{"compound": "amorphous InGaZnO4 (cooled at 3 K/ps)", "system": "O atom (bonded to 2 In and 1 Ga; to 1 In, 2 Ga and 1 Zn without the defect; 1.65 Å from the defect) at an O vacancy (charge +2; the missing O was bonded to 3 In; nearest metals In at 1.9 Å, In at 2.3 Å, In at 2.3 Å, Ga at 3.0 Å and Ga at 3.5 Å)", "method": "r2SCAN", "remark": "such values missed their lab check; a learned potential made the glass", "electric quadrupole coupling constant C_Q of the O-17 nucleus [MHz]": 6.01, "ηQ": 0.37}